Simulation summary

Task: estimate the PBEsol+D3(BJ) result for a Nb-on-U substitution in U3As4 (space group No. 220) (1 out of 12).
Answer: DOS near EF (about ±0.4 eV) 1.980 states/eV per atom, electron spin polarization in an energy window around EF 70.25 %, net magnetic moment of the simulation cell (spin only) 21.39 Bohr magnetons and maximum local spin moment 1.757 Bohr magnetons